PBE predicts that ordered Al0.75Ga0.25N [P3m1, #156] (remark: doubtful: it includes the strain energy of another functional's geometry) has a mixing energy relative to AlN and GaN in the P63mc structure of 6.635 meV per atom.